Calculated properties

| Compound | Symmetry | System | Method | Remark | Result |
|---|---|---|---|---|---|
| Hf2ZrCrN2 | Amm2 | - | DFT (LDA) | - | density of electronic states g(E) within roughly 0.4 eV on either side of the Fermi level 0.674 states/eV per atom; degree of spin polarisation around EF 4.82 %; highest spin moment of any atom 0.901 μ_B |
| VAgSi2 | P4/mmm | - | rMS-RPBEl | - | volume per atom 15 Å³/atom |
| ZrScAg8 | P4/m | - | PET-OMat-S (machine-learned potential) | - | compression modulus 99 GPa |
| GaB3N4 | P-43m | - | TPSS | - | direction-averaged hole mass mh (harmonic mean) 0.668 m_0; enthalpy of mixing ΔH_mix from the F-43m end members BN and GaN 343.4 meV/atom |
| Mg2CuAu4 | I4/mmm | - | DFT-r2SCAN | - | density ρ 12.07 g/cc; mean nearest-neighbor separation 2.779 Å; unit cell dimension a 5.674 Å; c lattice constant 7.690 Å; average distance from the Cu site to its 12 nearest neighbors 2.798 Å |
| Cs2RbMg3H9 | R-3m | [11-20] axis strained uniaxially by -1% | SG4 | - | energy relative to the unstrained structure 0.282 meV/atom; stress along the uniaxial loading direction (positive for tension) -0.486 GPa |
| LiHfIrGe | F-43m | - | BEEF-vdW | - | direction-averaged hole mass mh (harmonic mean) 0.642 m_0; arithmetic mean of the Voigt and Reuss shear moduli 68.20 GPa; Young's modulus (Voigt–Reuss–Hill average) 177.8 GPa; elastic constant C11 201.0 GPa; elastic constant C12 126.0 GPa |
| post-perovskite CaSnO3 | - | [100] axis strained uniaxially by -1% | r2SCAN0 | - | theoretical direct band gap 5.613 eV |
| CaBeF4 | I4_1/a | - | DFT-r2SCAN | - | volume per atom 11 Å³/atom |
| SrIr5 | P6/mmm | - | DFT-r2SCAN | doubtful | basal-plane resistivity scaling figure of merit (ρ0λ) 8.490 10⁻¹⁶ Ω m² |
| Cs3Li3P2 | R-3m | - | DFT-r2SCAN | - | formation energy per atom -0.6 eV/atom |
| Sr3Cu2Mg2P4 | P-3m1 | - | PET-OMAD-S (machine-learned potential) | - | wavenumber of the lowest-lying optical phonon at the Brillouin zone centre (negative if imaginary) 63.31 cm^-1 |